Computed values

| crystal | system | method | remark | result |
|---|---|---|---|---|
| the aqueous cleavage of the Si-N bond of Si(OH)3-NHSi(OH)3 (a cluster model of silicon nitride) by water (helped by NH3) | 3 further explicit waters, etchant at 1 mol/L, associative path | r2SCAN-D4/SMD//B3LYP-D4 | this method missed its lab check; ωB97M-V's Si-N barriers are far below those from measured etch rates | Gibbs free energy of activation ΔG‡ at 25 °C for the greatest climb from the reactants or any previously reached minimum 47.4 kJ mol⁻¹; log10 of the Eyring rate constant per bond (s⁻¹) at 25 °C and 1 M etchant 4.5 |
| wet-etch step in which H3PO4 in water breaks the Zr-O bond of the ZrO2 cluster model Zr(OH)F2-OZr(OH)3 | 3 further explicit waters, etchant at 1 mol/L, a second alternative to the lowest path found, a path on which the metal first binds the new group | ωB97M-V/SMD//B3LYP-D4 | this method missed its lab check; the metal has fewer neighbors than in many solids, so may react far more easily than its film; the metal may hold too few waters; ωB97M-V's barriers on metals are below measured ones; forms with a further bridge, which can be much lower, were left out | Gibbs free energy of activation ΔG‡ at 25 °C for the greatest climb from the reactants or any previously reached minimum 60.7 kJ mol⁻¹ |